r²SCAN+U gives GaInLa$_{2}$O$_{6}$ [#14] (spin-unpolarized) a volumetric mass density of 7.12 g/cm3.
r²SCAN+rVV10 gives AlAsF$_{6}$ [#148] a volumetric mass density of 3.80 g/cm3, an energy above the lowest-energy combination of other phases of 181 meV atom⁻¹ and a cohesive energy per atom of 4.44 eV atom⁻¹.
DFT (r2SCAN) predicts that Si3As4 [P-43m] has a volumetric mass density of 4.22 g/cm3, an energy above the lowest-energy combination of other phases of 68 meV atom⁻¹ and a cohesive energy per atom of 3.69 eV atom⁻¹.
DFT (r2SCAN) predicts that Ga$_{2}$Mg$_{3}$O$_{4}$ [#166] has a volumetric mass density of 4.26 g/cm3, an energy above the lowest-energy combination of other phases of 188 meV atom⁻¹, a cohesive energy per atom of 4.66 eV atom⁻¹ and a density of states at the Fermi energy of 0.12 per eV per atom.
r²SCAN+rVV10 gives Cr$_{3}$LaAs$_{3}$ [#1] a volumetric mass density of 6.64 g/cm3, an energy above the lowest-energy combination of other phases of 206 meV atom⁻¹, a cohesive energy per atom of 4.07 eV atom⁻¹ and a density of states at the Fermi energy of 0.39 per eV per atom.
r²SCAN+rVV10 predicts that pilsenite (Bi$_{4}$Te$_{3}$) has a volumetric mass density of 8.32 g/cm3, an energy above the lowest-energy combination of other phases of -8 meV atom⁻¹, a cohesive energy per atom of 2.71 eV atom⁻¹ and a density of states at the Fermi energy of 0.02 per eV per atom. In the lab, it shows a density of 8.45 g/cm³ (pilsenite).
r²SCAN+rVV10 gives MoFeGe [F-43m] a volumetric mass density of 8.64 g/cm3, an energy above the lowest-energy combination of other phases of 81 meV atom⁻¹ and a cohesive energy per atom of 5.05 eV atom⁻¹.
DFT (r2SCAN) predicts that BeSi$_{2}$O$_{5}$ [#62] has a volumetric mass density of 3.38 g/cm3, an energy above the lowest-energy combination of other phases of 147 meV atom⁻¹ and a cohesive energy per atom of 6.29 eV atom⁻¹.
r²SCAN+rVV10 gives MoHf$_{3}$As$_{6}$ [#26] a volumetric mass density of 9.76 g/cm3, an energy above the lowest-energy combination of other phases of 54 meV atom⁻¹, a cohesive energy per atom of 5.21 eV atom⁻¹ and a density of states at the Fermi energy of 0.14 per eV per atom.
DFT (r2SCAN) predicts that Zr$_{2}$PbBaO$_{6}$ [#44] has a volumetric mass density of 7.00 g/cm3, an energy above the lowest-energy combination of other phases of 23 meV atom⁻¹ and a cohesive energy per atom of 6.48 eV atom⁻¹.
DFT (r2SCAN) gives Ru$_{3}$Si [#139] a volumetric mass density of 10.44 g/cm3, an energy above the lowest-energy combination of other phases of 202 meV atom⁻¹, a cohesive energy per atom of 6.02 eV atom⁻¹ and a density of states at the Fermi energy of 0.82 per eV per atom.
DFT (r2SCAN) gives FeMn$_{2}$Nb$_{3}$C [#227] a volumetric mass density of 7.86 g/cm3, a cohesive energy per atom of 5.67 eV atom⁻¹ and a density of states at the Fermi energy of 0.59 per eV per atom.